## gaseous RhH(EtCp)(CH3)(CO)
ωB97X-D3(BJ) results
permanent electric dipole moment (μ): 2.40 D